{"compound": "clean (111) surface of iridium", "system": "W atom (bonded to 4 N, and to Ir of the surface) of intact adsorbed W(NtBu)2(NMe2)2, adsorbate coverage of 0.63 per nm²", "method": "r²SCAN+rVV10", "smallest bonded W–N distance [angstrom]": 1.77, "d_max(W–N) [angstrom]": 2.22, "W–Ir bond length to the surface [angstrom]": 2.61, "z coordinate relative to the highest non-hydrogen atom of the slab without adsorbate [angstrom]": 2.4}
{"compound": "α-Al₂O₃ (0001) (hydroxylated, bridging OH: 15.3 nm⁻²)", "system": "W atom (in a molecule with no bond to the surface; bonded to 4 N) of intact adsorbed W(NtBu)2(NMe2)2, adsorbate coverage of 0.73 per nm²", "method": "r²SCAN+rVV10", "smallest bonded W–N distance [angstrom]": 1.77, "d_max(W–N) [angstrom]": 1.97, "z coordinate relative to the highest non-hydrogen atom of the slab without adsorbate [angstrom]": 4.6}